With DFT-PBEsol, we obtain for MgZn₃S₄ [No. 6] a low-frequency dielectric constant of 8.4.

With DFT-r2SCAN, we obtain for K₂AgSb [No. 63] a low-frequency dielectric constant of 10.7.

With r2SCAN+D4, we obtain for Ag₃In₂GaO₆ [No. 12] (remark: doubtful) a low-frequency dielectric constant of 9.2.

Calculations on YLi₅F₈ [No. 119] with DFT-PBEsol yield a low-frequency dielectric constant of 16.9.